Simulation summary

tetragonal (P42/nmc) ZrO₂:Be with Be at a cation-site fraction of 3.12% and compensating V_O at an O-site fraction of 1.56%, 0% biaxial strain relative to the polar phase's (001) plane, lowest-energy orientation for this phase, one Zr₃₁BeO₆₃ SQS cell
functional: DFT (r2SCAN)
remark: the same calculation in r2SCAN+rVV10 missed its lab check; the tetragonal cell is distorted, and is tetragonal only on average
mean static k value at fixed strain: 33.7
out-of-plane static permittivity at fixed strain, fourfold axis in plane: 41.4
minimum principal static dielectric constant (clamped, constant strain): 18.4
intermediate principal low-frequency dielectric constant at constant strain, ionic plus electronic: 38.3
largest principal low-frequency dielectric constant, clamped (fixed strain): 44.4

t-phase (P42/nmc) ZrO₂ with Ce dopants on 12.5% of cation sites filling adjacent cation planes in turn, planes normal to c in the polar phase, no external stress, supercell composition Zr₂₈Ce₄O₆₄
functional: DFT (r2SCAN)
remark: the same calculation in r2SCAN+rVV10 missed its lab check
mean static k value at fixed strain: 54.8
minimum principal static dielectric constant (clamped, constant strain): 20.6
intermediate principal low-frequency dielectric constant at constant strain, ionic plus electronic: 67.8
largest principal low-frequency dielectric constant, clamped (fixed strain): 76.1